First-principles data

HSE06 on r²SCAN geometries predicts that an In atom (bonded to 5 O; 3.17 Å from the defect) at an O vacancy holding one H (charge -1; as H on metal; the missing O was bonded to 2 Ga and 1 Zn; nearest metals Ga at 1.9 Å, Zn at 2.1 Å, Ga at 2.7 Å, Ga at 3.1 Å and Zn at 3.4 Å) in amorphous InGaZnO4 (remark: such values missed their lab check, which had only other elements; a learned potential made the glass; it may ionize in a larger cell; metals trap two of the electrons, and in HSE06 such forms are almost never as stable as charge +1) has a quadrupole coupling constant C_Q of ¹¹⁵In of 151 MHz.